Simulation summary

We ran r²SCAN+rVV10 on AlInN2(100) [wurtzite (11-20)]/gallium phosphide (110) and found that its work of separation is 1.29 J/m², its shortest distance across is 1.73 Å and its interface dipole is -0.624 eV.

When Ag5SbS4(010)/BaAgP(0001), coincidence cell 2 is calculated with r²SCAN+rVV10, the work of separation is 0.704 J/m², the shortest distance across is 3.12 Å and the interface dipole is 3.03 eV.

We ran r²SCAN+rVV10 on I41/amd TaBO4(100) on Pm-3m TlBr(110) and found that its work of separation is 0.956 J/m², its shortest distance across is 2.44 Å and its interface dipole is 1.01 eV.

When Ca4As2O(001)/titanium dioxide (100) [P42/mnm] is calculated with r²SCAN+rVV10, the work of separation is 0.992 J/m², the shortest distance across is 2.23 Å and the interface dipole is -1.61 eV.

When Ti5Te4(110)/copper(111) is calculated with r²SCAN+rVV10, the work of separation is 1.52 J/m², the shortest distance across is 2.50 Å and the contact potential is -1.22 eV.

We ran r²SCAN+rVV10 on ditantalum nitride (0001)/dysprosium(0001) and found that its work of separation is 3.35 J/m², its shortest distance across is 2.16 Å and its contact potential is 1.46 eV.

When cobalt aluminate (100)/barium stannate (100) is calculated with r²SCAN+rVV10, the work of separation is 2.37 J/m², the shortest distance across is 1.79 Å and the interface dipole is 2.42 eV.

When molybdenum disilicide (110)/HfW2(111) is calculated with r²SCAN+rVV10, the work of separation is 5.07 J/m², the shortest distance across is 2.58 Å and the contact potential is -0.920 eV.